{"compound": "threefold-coordinated F adjacent to Si in polar HfO2 at Δμ(O) = −4.5 eV", "method": "VASP (PBEsol, Makov-Payne)", "remark": "Fermi level 2 eV below the conduction edge", "energy of formation [eV]": -0.265}